triclinic Te₂O₃F₂ in No. 2, -1% biaxial strain parallel to (001); rVV10; lowest zone-center optical phonon frequency (negative if imaginary): 70.80 cm-1
Sr2FeO3 in Immm; r²SCAN+SOC; DOS within ~0.2 eV of EF: 0.158 states/eV per atom; largest on-site spin moment: 2.879 μB; magnitude of the largest atomic orbital magnetic moment: 0.037 μB; vs measured: Sr2FeO3 (phase not stated): ordered moment = 3.1 μB (for Fe)
orthorhombic Y₆Zn₃AlGa₂ in No. 71, uniaxial strain ∥ [001]: +1.2%; DFT-r2SCAN; longest Zn–neighbour distance in the first coordination sphere: 3.652 Å; avg. transverse strain εT: -0.254 %
Al6PAs4Sb in Pmm2, on the lattice of Ga6PAs4Sb; DFT (LDA); computed band gap Eg: 0.95 eV